{"formula": "MoWN2", "sg": "No. 164", "case": "+1.5% uniaxial deformation along [1-100]", "xc": "PBEsol", "density of states within about 0.2 eV of the Fermi level [states/eV per atom]": 0.437, "mean Fermi velocity [10⁵ m/s]": 7.332, "energy relative to the unstrained cell [meV/atom]": 3.352, "uniaxial stress, positive in tension [GPa]": 7.532}